DFT results

According to DFT-r2SCAN, rhombohedral LaSc2Cu2Ga2 (space group R-3m, rhombohedral) has a plasma frequency of 2.15 eV, a rms Fermi velocity of 3.32 ×10⁵ m/s, a resistivity times mean free path of 36.9 ×10⁻¹⁶ Ω m², a lowest plasma frequency of 2.10 eV, a highest plasma frequency of 2.25 eV and a resistivity times mean free path along best axis of 36.5 ×10⁻¹⁶ Ω m².
At the DFT-r2SCAN level, Ti2Mo3Si4 (space group Pnma) shows a plasma frequency of 2.27 eV, a rms Fermi velocity of 2.24 ×10⁵ m/s, a resistivity times mean free path of 23.0 ×10⁻¹⁶ Ω m², a lowest plasma frequency of 1.84 eV, a highest plasma frequency of 2.75 eV and a resistivity times mean free path along best axis of 15.6 ×10⁻¹⁶ Ω m².
At the DFT-r2SCAN level, monoclinic Ta4Nb3Au2 (space group C2/m, monoclinic) shows a plasma frequency of 3.36 eV, a rms Fermi velocity of 3.01 ×10⁵ m/s, a resistivity times mean free path of 14.4 ×10⁻¹⁶ Ω m², a lowest plasma frequency of 2.97 eV, a highest plasma frequency of 3.85 eV and a resistivity times mean free path along best axis of 11.4 ×10⁻¹⁶ Ω m².
At the DFT-r2SCAN level, cubic Nb3Ni6Al2 (space group Im-3m, cubic) shows a plasma frequency of 3.43 eV, a rms Fermi velocity of 2.63 ×10⁵ m/s and a resistivity times mean free path of 12.0 ×10⁻¹⁶ Ω m².